Calculated properties

formula	symmetry	functional	result
orthorhombic intermetallic MnFe₆Al₅	Cmmm	SevenNet-l3i5 (machine-learned potential)	G_VRH 84.53 GPa; VRH Young's modulus 222.5 GPa; ν (Hill average) 0.316; isotropic aggregate VP 7.139 km s⁻¹; transverse wave speed cT in a polycrystalline solid 3.702 km s⁻¹; Debye temperature from elastic constants 542.2 K
ScZr3O	Pm-3m	MACE-MPA-0 (machine-learned potential)	G_VRH 57.51 GPa; VRH Young's modulus 146.1 GPa; elastic modulus C11 154.0 GPa; elastic modulus C12 81.63 GPa; elastic modulus C44 78.48 GPa; ν (Hill average) 0.270